compound; symmetry; system; functional; remark; result
LaCoPtSi2; P4/nmm; spins alternating (100) planes; DFT-HSE06; -; magnetic moment per atom 0.00 μ_B/atom
CaTiGe2O7; C2; -1% biaxial strain in the (001) plane; rigid-ion Morse (force field); -; cell volume per atom 12.5 Å³ per atom
AuCuFe2O4; P-6m2; +2.4% biaxial strain in the (0001) plane, other dimensions held; DFT-r2SCAN; doubtful; E_strain 11.67 meV atom⁻¹
Cs3Cl2Br; P-6m2; +1.6% uniaxial strain along [0001], other dimensions held; rSCAN; doubtful; directionally averaged hole effective mass (harmonic mean) 4.108 m₀
WGe; P4/nmm; -; rVV10; -; formation energy per atom 0.15 eV atom⁻¹
O1-nickel dioxide; -; +3% uniaxial strain along [0001]; optB86b-vdW; doubtful: it relaxed to a cell whose proportions differ from the given one's by over 8%; cell volume per atom 10.1 Å³ per atom
K2SrCd2Te4; C2/m; -; DFT-r2SCAN; -; average electron effective mass 0.24 m₀
Ni7SnAl4; P-3m1; -; DFT-PBEsol; without LO-TO splitting; highest optical phonon frequency at Γ 385 cm-1
Pd5Ge; Cmme; -; LAK; doubtful: it includes the strain energy of another functional's geometry; formation energy per atom -0.17 eV atom⁻¹
Ta2GaC MAX phase; -; at 16 GPa; DFT-r2SCAN; -; ΔV/V -6.320 %
In4GaP4Sb; R3m; -; PET-MAD-S 1.6 (machine-learned potential); -; formation energy per atom -0.31 eV atom⁻¹
C16H4F6P2O2; P-1; -; DD-RSH-CAM; -; calculated band gap 3.03 eV
Pd2Cu7Sn3; P3m1; -; SevenNet-0 (machine-learned potential); -; formation energy per atom -0.11 eV atom⁻¹
Hf2PtS2Se4; Cm; -1% uniaxial strain along [001]; rev-vdW-DF2; -; cell volume per atom 22.9 Å³ per atom
HfWO5; Pm; +2% biaxial strain in the (001) plane, other dimensions held; PET-OMat-S (machine-learned potential); -; "E_strain 14.47 meV atom⁻¹; direction-averaged in-plane stress σip (positive for tension) 8.308 GPa"
CePt4In; F-43m; +2% biaxial strain in the (001) plane, other dimensions held; r2SCAN+SOC; doubtful: the average over energy may be far from the value at the Fermi level itself, and can even change the other way; D(E) averaged from about 0.2 eV below to about 0.2 eV above EF 0.981 states/eV per atom